1. Ir<sub>3</sub>PtSc<sub>4</sub> (space group I4/mmm, no. 139): LDA (remark: doubtful: it includes the strain energy of another functional's geometry) formation energy -1.07 eV per atom
2. LiAgTeBr6 (space group R3): HSE06+D3 highest zone-centre vibration of the computed cell 235.9 cm⁻¹, energy of mixing from Ag2TeBr6 and Li2TeBr6 in the R-3 structure 4.295 meV/atom
3. Ag<sub>3</sub>PO<sub>4</sub> (space group P-3m1, no. 164): LDA (remark: doubtful: it includes the strain energy of another functional's geometry) formation energy -1.27 eV per atom [experiment: Ag3PO4 (P-43n): formation enthalpy = -988.31 kJ/mol]
4. SnGaV<sub>4</sub> (space group P4/mmm, no. 123): HSE06 lowest optical phonon at the zone centre (negative if imaginary) 120.1 cm⁻¹